{"formula": "non-crystalline InGaZnO4 formed by cooling at 270 kelvin per picosecond", "case": "O atom (of those within 4 Å) whose 1s level changes most at an O vacancy (charge +2)", "xc": "LAK with a full core hole on r²SCAN geometries", "remark": "such values missed their lab check; a learned potential made the glass; some sites aren't minima in HSE06; some sites include a lasting rearrangement of the glass", "onset of the O K-edge absorption (where the cross-section reaches 0.25 Mb, with 1 eV broadening, calibrated to ZnO's measured peak, mean over the 6 sites where it's bonded to 1 In and 2 Ga) [eV]": 532.16, "onset of the O K-edge absorption (where the cross-section reaches 0.25 Mb, with 1 eV broadening, calibrated to ZnO's measured peak, mean over the 5 sites where it's bonded to 1 In, 1 Ga and 2 Zn) [eV]": 531.95, "centroid of the O K-edge absorption (over 528 to 548 eV, with 1 eV broadening, calibrated to ZnO's measured peak, mean over 34 sites) [eV]": 538.44, "centroid of the O K-edge absorption (over 528 to 548 eV, with 1 eV broadening, calibrated to ZnO's measured peak, lowest of 34 sites) [eV]": 537.99, "centroid of the O K-edge absorption (over 528 to 548 eV, with 1 eV broadening, calibrated to ZnO's measured peak, highest of 34 sites) [eV]": 538.80, "scatter (1σ) of the centroid of the O K-edge absorption (over 34 sites) [eV]": 0.21}